First-principles data

ordered Al0.25Ga0.75S (C2) by LDA => calculated band-gap energy 1.38 eV